{"compound": "Pt(111)/wz-Al0.67Sc0.33N(0001)/Pt(111) heterostructure under short-circuit conditions", "system": "8 cation planes thick, ordered alloy with zigzag chains of the rarer cation, fcc Pt strained to fit the film, abrupt single-domain model, polarized from bottom to top, with one added H atom in the layer of cation plane 2 from the bottom, one per 55 Å², neutral cell", "method": "LDA on r2SCAN+rVV10 geometries", "remark": "not checked against measurements", "formation energy of the added H (relative to H2 at 0 K, uncorrected) [eV]": 0.09}